We ran r2SCAN meta-GGA on Hg2S2Te3Zn3 (R3m) (biaxial ε∥ = +0.5%, (10-10) plane) and found that its atomic volume is 28 A^3/atom.
When Be5Pd (F-43m) is calculated with DFT-LDA, the atomic volume is 9 A^3/atom.
We ran DFT (PBEsol) on Hg3ZnSe3Te (R3m) and found that its B0 is 51 GPa.
We ran HSE06 hybrid DFT on Na2AcLuS4 (P2/m) (on the lattice of Na2AcLuSe4) and found that its calculated lowest direct bandgap is 3.639 eV.
We ran r2SCAN meta-GGA on CaMg2Sb2 (P-3m1) and found that its calculated band gap is 1.2 eV.
When rhombohedral BaO3Ti (biaxial ε∥ = +1.6%, (11-20) plane) is calculated with DFT (PBEsol) (remark: doubtful: two programs disagree under PBEsol), the static dielectric constant κ is 41. As measured, unstrained BaO3Ti (trigonal, R3m) has a static permittivity of 500 (173 to 203 K, approximate, below 1e8 Hz).
We ran MACE-MPA-0 (machine-learned potential) on Li2SiSrTe4 (I-42m) (biaxial ε∥ = +0.8%, (001) plane) (remark: without LO-TO splitting) and found that its highest Γ-point phonon frequency is 318 cm-1.
When AuCaPt2Y2 (I4mm) is calculated with r2SCAN+D3(BJ)-ATM, the D(E) averaged from about 0.4 eV below to about 0.4 eV above EF is 0.523 states/eV per atom.
When DyNaS2 (R-3m) is calculated with DFT (PBEsol), the magnetic moment per atom is 1.2 μB per atom.
We ran MACE-MPA-0 (machine-learned potential) on Al3CoTi2 (P4/mmm) (fixed Mn2CoAl3 cell) and found that its minimum optical phonon frequency ω_min at the Γ point (imaginary modes negative) is 180.4 cm-1.
When AsGeTe2Ti2 (P-4m2) (fixed Ti2SiAsTe2 cell) is calculated with rVV10, the minimum optical phonon frequency ω_min at the Γ point (imaginary modes negative) is 65.04 cm-1.
We ran HSE06 hybrid DFT on Ca2NPSr (P4/mmm) and found that its minimum optical phonon frequency ω_min at the Γ point (imaginary modes negative) is -59.36 cm-1.
When CGa2NV4 (P-3m1) is calculated with HSE06 hybrid DFT (remark: doubtful: it includes the strain energy of another functional's geometry), the heat of formation is -0.7 eV/atom.
When ScFePt2 (C2/m) is calculated with DFT-LDA, the magnetic moment per atom is 0.7 μB per atom.
When CdMg4Se4Te (Imm2) is calculated with DFT (PBEsol) (remark: doubtful), the mh* (harmonic average over directions) is 0.601 m_e.
When Al2As3In2P (C2/m) (biaxial ε∥ = +2.4%, (001) plane) is calculated with HSE06 hybrid DFT, the calculated band gap is 0.0 eV.
We ran DFT (PBEsol) on Sc2Zn3Ge (R-3m) and found that its D(E) averaged from about 0.2 eV below to about 0.2 eV above EF is 0.710 states/eV per atom, its Hill shear modulus is 56.26 GPa, its E_Hill is 140.9 GPa, its C11 is 175.8 GPa, its C12 is 62.46 GPa and its C13 is 61.22 GPa.
When FeLiO3 (R-3) is calculated with MACE-MPA-0+D3(BJ) (machine-learned potential) (remark: without LO-TO splitting), the highest Γ-point phonon frequency is 469 cm-1.
We ran DFT (PBEsol) on Ag4Al (Immm) and found that its elastic-constant Debye temperature TD is 247.4 K.
When CHf3N3Nb (P4/mmm) is calculated with DFT-LDA, the D(E) averaged from about 0.2 eV below to about 0.2 eV above EF is 0.322 states/eV per atom.
When Al3AsInSb3 (Cm) (at p = 1 GPa) is calculated with DFT (PBEsol), the minimum optical phonon frequency ω_min at the Γ point (imaginary modes negative) is 33.74 cm-1.
We ran HSE06+D3 on ZrAs2O6F2 (P-3m1) and found that its calculated lowest direct bandgap is 5.874 eV.
We ran PET-OMat-S (machine-learned potential) on Al4As7Ga4N (R3m) and found that its C44 is 31.62 GPa, its Poisson's ratio (Hill) is 0.321, its empirically estimated Vickers hardness is 4.042 GPa, its longitudinal sound velocity vl (polycrystalline) is 4.840 km s⁻¹, its S-wave velocity of the polycrystalline material is 2.483 km s⁻¹ and its elastic-constant Debye temperature TD is 295.0 K.
When MgTiCuIn (P4mm) is calculated with vdW-DF, the calculated band gap is 0.0 eV.